ZrRuAl in Cmcm | vdW-DF2 (remark: doubtful: it includes the strain energy of another functional's geometry) | ΔEf: -0.62 eV/atom
Ni2CuIn in P4/mmm | PET-OMat-S (machine-learned potential) | ΔEf: -0.07 eV/atom
ordered Ta₀.₅Nb₀.₅C in P6̄m2 | DFT-r2SCAN | ΔEf: -0.58 eV/atom
NaInS₂ in P3m1 | DFT-HSE06 | ΔEf: -0.91 eV/atom